Calculated properties

We ran r2SCAN+rVV10 on the reaction PH3(g) + H* → PH2* + H2(g) (exchange with a surface group; the two bonds swap partners) at a surface Ge atom next to Ge on H-covered Si(001)-2×1 (2.36 nm² cell) and found that its d(P–Ge) at the TS (bond formed) is 2.76 Å, its d(H–H) at the TS (bond formed) is 0.98 Å, its TS bond length of the P–H bond that is cleaved is 1.68 Å, its TS bond length of the Ge–H bond that is cleaved is 1.87 Å and its lower bound on the TS imaginary frequency is 1160 1/cm.
When the reaction PH3(g) → PH2* + H* (dissociative adsorption; PH2 goes to the Ge atom and H to the Sn atom) at the two atoms of one dimer (bare Ge and bare Sn) on H-terminated Ge(001)-(2×1) except at the reaction site (lateral cell area of 2.56 nm²) is calculated with r2SCAN+rVV10, the d(P–Ge) at the TS (bond formed) is 2.35 Å, the d(H–Sn) at the TS (bond formed) is 2.10 Å, the TS bond length of the P–H bond that is cleaved is 1.68 Å and the lower bound on the TS imaginary frequency is 819 1/cm.
When the reaction PH3(g) → PH2* + H* (dissociative adsorption) at the two atoms of one dimer (bare Ge and bare Ge) on H-terminated Ge(001)-(2×1) except at the reaction site (lateral cell area of 2.56 nm²) is calculated with r2SCAN+rVV10, the d(P–Ge) at the TS (bond formed) is 2.36 Å, the d(H–Ge) at the TS (bond formed) is 2.01 Å, the TS bond length of the P–H bond that is cleaved is 1.61 Å and the lower bound on the TS imaginary frequency is 862 1/cm.